Simulation summary

| Compound | Space group | Case | Method | Remark | Result |
|---|---|---|---|---|---|
| Zr-Ni-Al compound ZrNi6Al | P4/mmm | +3% equibiaxial strain in (110) | DFT-PBEsol | - | lowest zone-center optical phonon frequency (negative if imaginary) 128.9 cm^-1 |
| MgNbVO2F8 | Cm | - | MACE-MPA-0+D3(BJ) (machine-learned potential) | doubtful: it relaxed to a cell whose proportions differ from the given one's by over 8% | lowest zone-center optical phonon frequency (negative if imaginary) 54.68 cm^-1 |
| Ti-Ag compound Ti2Ag | I4/mmm | -2% uniaxial deformation along [100] | hybrid DFT (HSE06) | - | lowest zone-center optical phonon frequency (negative if imaginary) 125.9 cm^-1 |
| calcium lanthanum selenide CaLaSe2 | P4/mmm | - | DFT (LDA) | - | lowest zone-center optical phonon frequency (negative if imaginary) 81.76 cm^-1 |
| Mg2SeTe | P3m1 | pressurized to 3 GPa | PET-OMAD-S (machine-learned potential) | - | lowest zone-center optical phonon frequency (negative if imaginary) 34.95 cm^-1; mean κ_lat (T = 300 K) 3.540 W/(m K); phonon thermal conductivity perpendicular to the c-axis at 300 K 3.598 W/(m K); κph ∥ c at 300 K 3.425 W/(m K); isotropic average of the lattice thermal conductivity tensor at 300 K in the absence of isotopic disorder 3.606 W/(m K) |
| Ta-Cr-Mn compound TaCr2Mn | F-43m | +1.2% equibiaxial strain in (111) | DFT-PBEsol | - | lowest zone-center optical phonon frequency (negative if imaginary) 217.1 cm^-1 |
| V-Cr-W compound VCrW | I4mm | - | hybrid DFT (HSE06) | - | lowest zone-center optical phonon frequency (negative if imaginary) 214.9 cm^-1 |
| La-Y-Cu-Zn compound LaYCuZn | F-43m | - | PBEsol+SOC | - | lowest zone-center optical phonon frequency (negative if imaginary) 75.93 cm^-1 |
| Ti-Mo-Co compound Ti5MoCo4 | P4/mmm | +1.5% equibiaxial strain in (110) | DFT-PBEsol | - | lowest zone-center optical phonon frequency (negative if imaginary) 57.34 cm^-1 |
| indium antimonide-IV | Cmcm | uniaxial strain ∥ [001]: +2.4%, transverse dimensions constant | DFT-PBEsol | - | lowest zone-center optical phonon frequency (negative if imaginary) 15.62 cm^-1 |
| MgCd5ZnTe7 | R3m | - | DFT (r2SCAN) | - | lowest zone-center optical phonon frequency (negative if imaginary) 16.99 cm^-1 |
| Cr-Mn-Al compound Cr2Mn3Al | P4/mmm | pressurized to 10 GPa | DFT (r2SCAN) | - | lowest zone-center optical phonon frequency (negative if imaginary) 144.9 cm^-1 |
| potassium lead hafnium telluride K2PbHfTe4 | P2/m | - | DFT (r2SCAN) | - | lowest zone-center optical phonon frequency (negative if imaginary) 37.46 cm^-1 |
| LaPdAu2 | R3m | - | DFT-PBEsol | - | lowest zone-center optical phonon frequency (negative if imaginary) 35.38 cm^-1 |
| AgPbP | R3m | - | SOGGA | - | lowest zone-center optical phonon frequency (negative if imaginary) 41.74 cm^-1 |
| MgScIrSn | F-43m | - | PET-OMat-S (machine-learned potential) | - | lowest zone-center optical phonon frequency (negative if imaginary) 112.7 cm^-1; mean κ_lat (T = 300 K) 3.005 W/(m K); isotropic average of the lattice thermal conductivity tensor at 300 K in the absence of isotopic disorder 3.023 W/(m K) |
| Zr-Ag-Al compound ZrAgAl | P-6m2 | uniaxial strain ∥ [0001]: +1.5%, transverse dimensions constant | DFT (r2SCAN) | - | lowest zone-center optical phonon frequency (negative if imaginary) 106.8 cm^-1 |
| L12 VRh3 | - | -0.75% uniaxial deformation along [111] | hybrid DFT (HSE06) | - | lowest zone-center optical phonon frequency (negative if imaginary) 120.0 cm^-1 |
| Sb2ScAlO6 | R3m | - | DFT-PBEsol | - | lowest zone-center optical phonon frequency (negative if imaginary) 41.25 cm^-1; average high-frequency dielectric constant 5.110; direction-averaged n(0) 2.260; birefringence n∥ − n⊥ relative to the optic axis -0.112 |
| francium rubidium silver telluride FrRbAg2Te2 | P-3m1 | - | hybrid DFT (HSE06) | - | lowest zone-center optical phonon frequency (negative if imaginary) 33.10 cm^-1 |
| magnesium sulfide MgS2 | Pnnm | - | DFT-PBEsol | - | lowest zone-center optical phonon frequency (negative if imaginary) 76.74 cm^-1; mean κ_lat (T = 300 K) 10.06 W/(m K); isotropic average of the lattice thermal conductivity tensor at 300 K in the absence of isotopic disorder 10.22 W/(m K) |
| Cd2Hg2SSe3 | P3m1 | - | LDA+SOC | - | lowest zone-center optical phonon frequency (negative if imaginary) 21.65 cm^-1 |
| GaSi3C3N | Pm | - | DFT-PBEsol | - | lowest zone-center optical phonon frequency (negative if imaginary) 179.5 cm^-1; average high-frequency dielectric constant 6.784; direction-averaged n(0) 2.605 |
| Lu-Zr compound Lu3Zr | Pm-3m | in the unit cell of Sc3Zr | DFT-PBEsol | - | lowest zone-center optical phonon frequency (negative if imaginary) 114.3 cm^-1; λep 0.584; electron MFP at 300 K 3.483 nm |